Calculated properties

Task: estimate the WC result for orthorhombic IrPt₂ in Immm, No. 71.
Answer: mean Fermi velocity 3.532 10⁵ m/s

Q: What does GGA-PBEsol give for tetragonal Mg₃Zn₂O₅ in I4/mmm, No. 139?
A: The hole mass (harmonic mean over directions) is 0.841 m_e.

Task: estimate the optB88-vdW result for orthorhombic WS₃ in Imma, No. 74 (biaxially strained by +1% in the (010) plane).
Answer: density of states within about 0.2 eV of the Fermi level 0.571 states/eV per atom

Task: estimate the PET-OMat-S (machine-learned potential) result for cubic InLa in Pm3̄m, No. 221 (using the ThLa cell parameters).
Answer: bulk modulus 31 GPa